Computed values

Formula & Symmetry & System & Functional & Remark & Result \\
\hline
H-covered Si(001)-2×1, strained by +3.0% in its plane & - & reaction Sn (second layer) + Si (top layer) → Sn (top layer) + Si (second layer) (direct exchange between the top two layers; the two bonded atoms swap places directly, with no adatom or vacancy to help), cell cross-section 2.51 nm² parallel to the surface & RPBE//r2SCAN+rVV10 & not checked against measurements & activation energy 2.92 eV; reverse activation energy 2.81 eV; energetic span δE, max(Ej − Ei) with state j after state i 2.92 eV \\
aqueous ionization of [Ba(OH)(H₂O)₇]⁺ to [Ba(OH)₂(H₂O)₅] and H⁺ accompanied by H₂O loss & - & - & r2SCAN-D4/SMD//B3LYP-D4 with 12 explicit outer waters & the same calculation in ωB97M-V/SMD missed its lab check; the method's mean absolute error on like measurements is 2.6 log units & pKa (25 °C) 13.1 \\
Cl_ads on free-standing monolayer puckered SnSe & - & - & HSE06 & not checked against measurements & binding energy of the free neutral atom to the sheet (positive if bound) 2.07 eV \\
an extra Ru atom in hydrogenated amorphous silicon carbonitride (SiCN:H) with 39% H & - & Fermi level at mid-gap & r²SCAN & not checked against measurements; the glass is a bond-switching model & stable charge state q 0.00 e \\
alpha-quartz SiO₂ & - & Bi replacing Si (BiSi), net magnetization 1 μB (q = 0), 0 μB (q = -1) & HSE06 & one vibration describes it poorly; such barriers missed their lab check, and real ones can be far lower & classical hole capture barrier at charge -1 from the configuration coordinate diagram 2.28 eV; ΔEb for h⁺ capture (Marcus), initial charge state -1 0.72 eV \\
amorphous Al₂O₃ surface with OH at an areal density of 7.2 nm⁻² & - & C atom (in C2H6Al; bonded to 3 H and Al; one of 2 alike) of reacted AlMe3 (split into C2H6Al (on O) and CH3 (on Al)), coverage = 0.90/nm2 & PBEsol ΔSCF on r2SCAN+rVV10 geometries & its lab check passed, but had no case like this; one small patch, and a learned potential made the glass; the surface is metastable, as it has a lower form; other products may be lower & C 1s XPS binding energy referred to the vacuum level of the surface before adsorption and calibrated to a single measured peak 288.10 eV \\
gas-phase ion-pair formation e⁻ + AlCl2(NMe2) → AlCl(NMe2)⁺ + Cl⁻ + e⁻ & - & - & ωB97M-V//ωB97X-D3(BJ) & not checked against measurements & thermochemical threshold Eth(0 K) 8.60 eV \\
decomposition of HCOOH* to COOH* + H* on the (110) surface of molybdenum precovered with ethylbenzene at 1.7 molecules per square nanometer & - & 1.75 nm² cell, PhEt: ethylbenzene & optB88-vdW//rev-vdW-DF2 & the same calculation in rev-vdW-DF2 missed its lab check on clean surfaces' barriers; the barrier may be too high, as the path starts above the reactants' lowest state; the search may have missed a lower arrangement of the layer; any barrier to entering the layer is left out & energy of the activated complex relative to the reactant in the gas phase -1.23 eV \\
Si & - & C–Te defect pair (CSi–TeSi), charge 0, atom: Te with 3 Si at 2.58 Å and 1 C at 3.06 Å, part of the defect & r2SCAN ΔSCF & such values missed their lab check, which had only other elements; one k-point can split like atoms by about 0.3 eV & ΔEB(Te 3d) relative to Te_Si (q = +2) -1.35 eV; Te 3d initial-state CLS vs. Te_Si (q = +2) -1.44 eV; final-state component of the Te 3d CLS (vs. Te_Si with q = +2) 0.09 eV \\
amorphous In-Ga-Zn-O (In:Ga:Zn = 1:1:4) & - & O atom (bonded to 1 In and 3 Zn; 2.75 Å from the defect) at an O vacancy holding two H (charge 0; as two H on metals; the missing O was bonded to 4 Zn; nearest metals Zn at 1.9 Å, Zn at 2.0 Å, Zn at 2.1 Å, Zn at 2.1 Å and Zn at 3.7 Å) & r²SCAN & such values missed their lab check; a learned potential made the glass; includes a lasting rearrangement of the glass & nuclear quadrupole coupling constant C_Q of ¹⁷O 2.22 MHz; electric-field-gradient (EFG) asymmetry η 0.38 \\
the gas-phase protolysis Ni(CH2CHCH2)Cp + HCl → NiCpCl + CH3CHCH2 & - & - & PBE0-D3(BJ)//ωB97X-D3(BJ) & the same calculation in ωB97M-V missed its lab check on transition metals' reaction enthalpies & H(products) − H(reactants) at 298 K -75.2 kJ/mol \\
Au2Al & Pnma & r2SCAN structure, axes b < a < c & r2SCAN + SOC + Boltzmann transport with a constant mean free path & the same calculation in r2SCAN missed its lab check & weak-field ordinary Hall coefficient at 295 K with the magnetic field along the a axis 3.26 ×10⁻¹⁰ m³/C; weak-field ordinary Hall coefficient at 295 K with the magnetic field along the b axis 0.532 ×10⁻¹⁰ m³/C; ordinary weak-field Hall coefficient at 295 K with the field along the c axis (negative for electron-like carriers) 4.98 ×10⁻¹⁰ m³/C; orientation-averaged normal Hall coefficient at 295 K (low field, negative for n-type conduction) 2.92 ×10⁻¹⁰ m³/C \\
isolated neutral F–Sr diatomic system & - & zero of energy at infinitely separated atoms, lowest electronic state obtained & scalar-relativistic PBE0 & not checked against measurements & E_int at R = 0.45 Å 961.4 eV; E_int at R = 0.5 Å 718.6 eV; E_int at R = 0.6 Å 418.3 eV; E_int at R = 0.7 Å 243.3 eV; E_int at R = 0.8 Å 141.1 eV; E_int at R = 0.9 Å 82.81 eV \\
freestanding (001)-oriented tetragonal Hf₀.₅Zr₀.₅O₂ (P42/nmc) thin film with a thickness of 6 cation layers & - & indexed on a 3.6 × 3.6 × 5.2 Å cell, Hf and Zr in alternate planes, at +3% biaxial strain, bare, held to its symmetry & r2SCAN+rVV10 & not checked against measurements; keeps its phase only while its symmetry is held & specific surface energy (mean of both faces, relative to the equally strained crystal) 1.7 J/m^2; E_rel (ref. bulk m-phase, P21/c, at zero strain) 676.9 meV per cation; ΔE above the lowest-energy configuration found for the same film 112 meV per cation; absolute electrostatic potential energy difference between the vacuum regions on either side of the slab 0.00 eV \\
amorphous In-Ga-Zn-O (In:Ga:Zn = 10:1:1) & - & O atom (neighbours Ga at 1.87 Å (which has 4 O), In at 2.11 Å (5 O), In at 2.22 Å (5 O)), melt-quench model no. 1, without defects & r²SCAN & not checked against measurements; a learned potential made the glass & ΔEB(O 1s, initial state) with respect to the pristine-film O average 0.50 eV \\
amorphous In-Ga-Zn-O (In:Ga:Zn = 5:1:3) & - & O atom (bonded to 3 In and 1 Ga at 1.85 to 2.34 Å), melt-quench model no. 1, without defects & LAK on r2SCAN geometries & such values missed their lab check; a learned potential made the glass & nuclear quadrupole coupling constant C_Q of ¹⁷O 2.39 MHz \\